amorphous In-Ga-Zn oxide (In:Ga:Zn = 4:2:3), hydroxyl's O at interstitial H (charge +1) | LAK on r²SCAN geometries (remark: such values missed their lab check; a learned potential made the glass; some sites aren't minima in HSE06; some sites include a lasting rearrangement of the glass) | mean abs(C_Q) of ¹⁷O over 24 sites: 5.47 MHz | minimum absolute nuclear quadrupole coupling constant C_Q of oxygen-17 among 24 sites: 3.60 MHz | maximum magnitude of the ¹⁷O quadrupolar coupling constant C_Q over 24 sites: 7.01 MHz | 1σ spread in the magnitude of C_Q(¹⁷O) across 24 sites: 1.05 MHz | mean magnitude of the nuclear quadrupole coupling constant C_Q of ¹⁷O over the 4 sites bonded to 3 In: 6.14 MHz
InGaZnO4 (amorphous, low density, 5.53 g/cm³), O atom (of those within 4 Å) whose 1s level changes most at interstitial H (charge -1) | r2SCAN (remark: such values missed their lab check; a learned potential made the glass; some sites include a lasting rearrangement of the glass; most sites probably have a lower form) | mean abs(C_Q) of ¹⁷O over 32 sites: 3.67 MHz | minimum absolute nuclear quadrupole coupling constant C_Q of oxygen-17 among 32 sites: 0.56 MHz | maximum magnitude of the ¹⁷O quadrupolar coupling constant C_Q over 32 sites: 6.37 MHz | 1σ spread in the magnitude of C_Q(¹⁷O) across 32 sites: 1.41 MHz
amorphous In-Ga-Zn oxide (In:Ga:Zn = 2:1:1), O atom (of those within 4 Å) whose 1s level changes most at an O vacancy holding one H (charge +1) | r2SCAN (remark: such values missed their lab check; a learned potential made the glass; some sites include a lasting rearrangement of the glass) | mean abs(C_Q) of ¹⁷O over 24 sites: 3.02 MHz | minimum absolute nuclear quadrupole coupling constant C_Q of oxygen-17 among 24 sites: 0.62 MHz | maximum magnitude of the ¹⁷O quadrupolar coupling constant C_Q over 24 sites: 6.12 MHz | 1σ spread in the magnitude of C_Q(¹⁷O) across 24 sites: 1.36 MHz
a-In–Ga–Zn–O with cation ratio In:Ga:Zn = 2:1:3, hydroxyl's O at an O vacancy holding two H (charge +2) | HSE06 on r²SCAN geometries (remark: such values missed their lab check; a learned potential made the glass; some sites include a lasting rearrangement of the glass) | mean abs(C_Q) of ¹⁷O over 7 sites: 4.99 MHz | minimum absolute nuclear quadrupole coupling constant C_Q of oxygen-17 among 7 sites: 3.68 MHz | maximum magnitude of the ¹⁷O quadrupolar coupling constant C_Q over 7 sites: 7.19 MHz | 1σ spread in the magnitude of C_Q(¹⁷O) across 7 sites: 1.39 MHz
gallium zinc oxide (amorphous, 5 Ga per 1 Zn), hydroxyl's O at interstitial H (charge +1) | HSE06 on r²SCAN geometries (remark: such values missed their lab check; a learned potential made the glass; some sites include a lasting rearrangement of the glass) | mean abs(C_Q) of ¹⁷O over 33 sites: 6.59 MHz | minimum absolute nuclear quadrupole coupling constant C_Q of oxygen-17 among 33 sites: 3.57 MHz | maximum magnitude of the ¹⁷O quadrupolar coupling constant C_Q over 33 sites: 8.41 MHz | 1σ spread in the magnitude of C_Q(¹⁷O) across 33 sites: 1.09 MHz | mean magnitude of the nuclear quadrupole coupling constant C_Q of ¹⁷O over the 24 sites bonded to 2 Ga: 6.76 MHz | absolute value of C_Q(¹⁷O), averaged over the 3 sites with 2 Ga + 1 Zn coordination: 6.55 MHz
a-In–Ga–Zn–O with cation ratio In:Ga:Zn = 1:4:1, O atom (of those within 4 Å) whose 1s level changes most at an O vacancy holding one H (charge +1) | r2SCAN (remark: such values missed their lab check; a learned potential made the glass; some sites include a lasting rearrangement of the glass) | mean abs(C_Q) of ¹⁷O over 24 sites: 4.87 MHz | minimum absolute nuclear quadrupole coupling constant C_Q of oxygen-17 among 24 sites: 2.42 MHz | maximum magnitude of the ¹⁷O quadrupolar coupling constant C_Q over 24 sites: 6.70 MHz | 1σ spread in the magnitude of C_Q(¹⁷O) across 24 sites: 1.17 MHz | absolute value of C_Q(¹⁷O), averaged over the 3 sites with 2 Ga + 1 Zn coordination: 4.87 MHz | mean magnitude of the nuclear quadrupole coupling constant C_Q of ¹⁷O over the 9 sites bonded to 3 Ga: 5.72 MHz